DFT results

crystal & symmetry & system & functional & result \\
\hline
SrSc2O4 & Cmcm, no. 63 & neutral vacancy on the scandium sublattice, 42-atom supercell & PBEsol & net spin moment of the cell 2.999 μB; largest spin moment on one atom 0.504 μB \\
ScAl3Te6 & R3, no. 146 & - & HSE06 & calculated band gap 0.8 eV \\